Within DFT-HSE06, monoclinic Ag3Bi2O6Tl [C2/m, No. 12] (remark: doubtful: the cell and its end members may not have kept one structure) is found to have a mixing enthalpy with respect to R-3m AgTlO2 and R-3m AgBiO2 of -14.95 meV per atom.